[DFT-LDA] orthorhombic Pt3Ni3Zr2Hf4Ge6 (Pmm2, no. 25) (remark: doubtful: it includes the strain energy of another functional's geometry): alloy formation enthalpy from the P-4m2 parent compounds Zr2NiPtGe2 and Hf2NiPtGe2 = -1.867 meV atom⁻¹
[DFT-LDA] orthorhombic Pt3Ni3ZrHf5Ge6 (Pmm2, no. 25) (remark: doubtful: it includes the strain energy of another functional's geometry): alloy formation enthalpy from the P-4m2 parent compounds Zr2NiPtGe2 and Hf2NiPtGe2 = -1.897 meV atom⁻¹